DFT results

Cu$_4$Sc$_3$ (I4/mmm) | r²SCAN | heat of formation: -0.19 eV atom⁻¹
Ga$_3$Pd$_{12}$Sn (P4/mmm) | r²SCAN | heat of formation: -0.45 eV atom⁻¹
Ce$_3$Na$_4$S$_8$Th (R-3m) | r²SCAN | heat of formation: -2.04 eV atom⁻¹
AuMgSr (P-62m) | r²SCAN | heat of formation: -0.61 eV atom⁻¹
Ge$_6$La$_2$Mg$_3$ (Cmcm) | r²SCAN | heat of formation: -0.56 eV atom⁻¹
Ba3Sb2Se7 (C2/c) | r2SCAN+rVV10 | heat of formation: -1.38 eV atom⁻¹
AgNpTiO6 (P-31c) | r²SCAN | heat of formation: -2.40 eV atom⁻¹
Li$_4$Pa$_3$S$_8$ (C2) | r²SCAN | heat of formation: -1.70 eV atom⁻¹
MgO$_6$Pb$_2$Re (Fm-3m) | r²SCAN | heat of formation: -1.80 eV atom⁻¹
Ca$_5$In$_6$ (Immm) | r²SCAN | heat of formation: -0.48 eV atom⁻¹
CuNiInF6 (P-31c) | r2SCAN+U | heat of formation: -2.19 eV atom⁻¹
C3H10N2O3 (P21/c) | r2SCAN+rVV10 | heat of formation: -0.60 eV atom⁻¹
Zr2Pd2Sn (P4/mbm) | r²SCAN | heat of formation: -0.73 eV atom⁻¹
GeHLaMg (P4/nmm) | r²SCAN | heat of formation: -0.76 eV atom⁻¹
Ba$_6$O$_5$Pt (C2/m) | r²SCAN | heat of formation: -2.36 eV atom⁻¹
CaFe$_4$Si$_4$Zr (P4/mmm) | r²SCAN | heat of formation: -0.44 eV atom⁻¹
Al$_5$Pd$_2$Zr (I4/mmm) | r²SCAN | heat of formation: -0.73 eV atom⁻¹
Li$_2$HPO$_3$·H$_2$O (P2$_1$/c) | r2SCAN+rVV10 | heat of formation: -1.82 eV atom⁻¹
(N$_2$H$_5$)$_2$(C$_6$O$_4$Cl$_2$) (P2$_1$/c) | r2SCAN+rVV10 | heat of formation: -0.40 eV atom⁻¹
PdTe$_6$V$_2$ (C2/m) | r2SCAN+rVV10 | heat of formation: -0.41 eV atom⁻¹
bismuth nickelate (R3) | r2SCAN+U | heat of formation: -1.14 eV atom⁻¹
MgAg3Zn (C2/c) | r²SCAN | heat of formation: -0.10 eV atom⁻¹
Cd$_2$Cl$_2$HgO$_2$ (C2/m) | r²SCAN | heat of formation: -1.11 eV atom⁻¹
Pt2AuIn2 (Immm) | r²SCAN | heat of formation: -0.40 eV atom⁻¹